First-principles data

We ran CHGNet 0.3.0 (machine-learned potential) on GaAlN2 (R3m) (+3.6% biaxial strain in the (0001) plane) and found that its mean atomic volume is 11.7 Å³/atom.
When Li2TlAs (Fm-3m) is calculated with PBEsol, the mean atomic volume is 18.3 Å³/atom.